Computed values

compound & case & theory & remark & initial-state average ICOHP of the back bonds to Ge left unbroken, for surface Ge that gains 1 added F neighbors [eV] & mean ICOHP of the intact Ge–Ge back bonds after modification, for surface Ge bonded to 1 added F [eV] \\
\hline
Ge(111), with one H on each top Ge atom, after replacing 2.4 H per nm² by F & 1.25 nm² cell & r2SCAN+rVV10 & from a provisional projection & -5.29 & -5.38 \\